Calculated properties

aqueous-phase scission of the Si-O linkage by HF in the Si(CH3)(OH)2-OSiH3 cluster representing a low-κ SiCOH dielectric, microsolvated by 6 extra waters, 1 mol/L etchant, associative route; r2SCAN-D4/SMD//B3LYP-D4 (remark: this method missed its lab check); relative Gibbs energy of the pre-reactive complex (25 °C, separated reactants as zero): 8.9 kJ/mol; activation free energy from the separated reactants to the first transition state (Si–F bond formation) at 25 °C: 54.6 kJ/mol; Gibbs free energy change for forming the intermediate adduct from the separated reactants at 25 °C: 42.1 kJ/mol; ΔG_TS2 (Si-O breaking + H transfer, T = 25 °C, relative to the free reactants): 48.3 kJ/mol; free energy of the product complex with respect to the isolated reactants at 25 °C: 8.1 kJ/mol